Simulation summary

Compound; Space group; System; Functional; VBM depth below vacuum [eV]
hexagonal RbSrCO3F (11-20) surface; P-6m2; slab thickness = 5.3 Å; DFT-HSE06; 6.38